Simulation summary

compound	symmetry	case	theory	remark	offset ΔQ of the potential energy curve minima for charge states -1 and -2 [amu^½ Å]	largest atomic displacement between the -1 and -2 charge states [Å]
monoclinic HfO2	P2_1/c	(F_i–H_i) defect complex, M_tot = 1 μ_B at q = -1, M_tot = 0 μ_B at q = -2, metastable state at q = -1	HISS	one charge is never the lowest (negative U); the pair isn't bound at some charges	3.48	0.48